Calculated properties

With PBEsol, we obtain for P_i[0] in CaMgCu2P2 (P-3m1) (24-atom simulation cell, with respect to the elemental phases) an energy of formation of 1.86 eV.

Calculations on a neutral Te vacancy (site 2 of 4) in Pb6CdTe7 (I4/mmm) (28-atom cell, from the pure elements) with PBEsol yield an energy of formation of 2.02 eV.

Calculations on V_Si[0] in Ta5Si3N (P63/mcm) (36-atom simulation cell, with respect to the elemental phases) with r2SCAN yield an energy of formation of 2.77 eV.

Calculations on V_Al[0] (12-fold site) in CoAl3 (P-3m1) (36-site supercell, μ_Al at the Al-rich limit) with PET-OMat-S (machine-learned potential) yield an energy of formation of 0.65 eV.

With PET-OMat-S (machine-learned potential), we obtain for Pd_Al[0] in ordered PdIn0.75Al0.25 (P4/mmm) (32-atom simulation cell, with respect to the elemental phases) an energy of formation of 1.04 eV.

With SCAN+rVV10, we obtain for a neutral Zn vacancy (site 3 of 3) in MgCdZn6S8 (P-42m) (32-atom cell, from the pure elements) (remark: doubtful: it includes the strain energy of another functional's geometry) an energy of formation of 4.57 eV.

With r2SCAN+D3(BJ)+SOC, we obtain for Cu_Ga[0] in CaPtCuGa2 (I-4m2) (25-atom simulation cell, with respect to the elemental phases) an energy of formation of 1.04 eV.

With PBEsol, we obtain for Vac_V[0] (site 1 of 2) in Na2SVO4F3 (P-1) (44-atom simulation cell, with respect to the elemental phases) an energy of formation of 4.66 eV.

Calculations on B_P[0] (site 2 of 2) in B2NP (R3m) (32-atom simulation cell, with respect to the elemental phases) with mBEEF (remark: doubtful: it includes the strain energy of another functional's geometry) yield an energy of formation of 1.33 eV.

Calculations on Se_i[0] in Ti4C2AsSe (P-6m2) (32-atom simulation cell, with respect to the elemental phases) with r2SCAN yield an energy of formation of 5.02 eV.

With SCAN, we obtain for a neutral S vacancy in marcasite FeS2 (Pnnm) (24-atom cell, Fe-rich) (remark: doubtful: it includes the strain energy of another functional's geometry) an energy of formation of 2.30 eV.

With mBEEF, we obtain for a neutral Au interstitial in CaPd4Au8 (C2/m) (26-atom cell, from the pure elements) (remark: doubtful: it includes the strain energy of another functional's geometry) an energy of formation of 1.12 eV.

With r2SCAN+SOC, we obtain for Mg_Pd[0] (site 3 of 4) in Mg2Pd9In (P4/mmm) (24-atom simulation cell, with respect to the elemental phases) (remark: doubtful: it includes the strain energy of another functional's geometry) an energy of formation of -0.88 eV.

Calculations on V_Ga[0] (site 2 of 8) in ordered GaP0.875As0.125 (P1) (32-atom simulation cell, with respect to the elemental phases) with r2SCAN+D4 (remark: doubtful: it includes the strain energy of another functional's geometry) yield an energy of formation of 4.79 eV.

With PBEsol, we obtain for V_In[0] in InGa2As2Sb (Cm) (36-atom simulation cell, with respect to the elemental phases) an energy of formation of 2.85 eV.

With HSE06, we obtain for Kr_i[0] in Ir2Al3 (P-3m1) (45-site supercell, μ_Al at the Al-rich limit) (remark: doubtful: it includes the strain energy of another functional's geometry) an energy of formation of 3.67 eV.

Calculations on N_i[0] in TaW (P-1) (32-site supercell, μ_W at the W-rich limit) with HSE06 (remark: doubtful: it includes the strain energy of another functional's geometry) yield an energy of formation of -2.19 eV.

With MS2, we obtain for a neutral Ge vacancy (site 1 of 5) in SnGe9 (I-4m2) (30-atom cell, Ge-rich) (remark: doubtful: it includes the strain energy of another functional's geometry) an energy of formation of 2.79 eV.

With PBEsol+D3(BJ), we obtain for V_Mg[0] in ordered Mg0.5Hg0.5S (I-42d) (40-atom simulation cell, with respect to the elemental phases) (remark: doubtful: it includes the strain energy of another functional's geometry) an energy of formation of 5.83 eV.

With r2SCAN+rVV10, we obtain for V_Te[0] (site 4 of 5) in ordered Mg0.2Hg0.6Zn0.2Te (Cm) (30-atom simulation cell, with respect to the elemental phases) an energy of formation of 3.71 eV.

Calculations on a neutral Zr vacancy in Hf3ZrN2 (C2/m) (36-atom cell, from the pure elements) with r2SCAN+rVV10 (remark: doubtful: it includes the strain energy of another functional's geometry) yield an energy of formation of 4.17 eV.

With LDA, we obtain for V_N[0] in hexagonal InN (36-site supercell, μ_In at the In-rich limit) (remark: doubtful: it includes the strain energy of another functional's geometry) an energy of formation of 1.62 eV.

With AM05, we obtain for a neutral Al vacancy in TaIrCoAl (P4mm) (32-atom cell, from the pure elements) (remark: doubtful: it includes the strain energy of another functional's geometry) an energy of formation of 3.87 eV.

Calculations on V_Pt[0] (site 2 of 5) in MoPt12In3 (P4/mmm) (32-atom simulation cell, with respect to the elemental phases) with r2SCAN yield an energy of formation of 1.31 eV.